Simulation summary

compound; symmetry; theory; phonon-limited resistivity at 300 K, with spin-orbit coupling [μΩ cm]; mean free path of electrons at 300 K, with spin-orbit coupling [nm]
hexagonal Bi2Tl; P6/mmm; phonons alone in PBEsol, at 300 K, with spin-orbit coupling; 45.72; 2.9